Simulation summary

monoclinic HfO2, Nb substitutional on Hf next to a Mg substitutional on Hf, charge 0, spin 1/2, about C1 symmetry, nucleus: O with 2 Hf at 2.00 to 2.01 Å and 1 Mg at 2.11 Å, 2.72 Å from the atom with the most spin | HSE06 (remark: this charge is never the stable one) | ¹⁷O A_iso: -6.65 MHz | ¹⁷O anisotropic hfi parameter (A∥ − a)/2: -6.69 MHz | ¹⁷O NQCC: 1.18 MHz | asymmetry of the EFG tensor: 0.26 | Voronoi spin population of the atom: 0.037 electrons | integrated s spin density inside the atomic PAW sphere: 0.001 electrons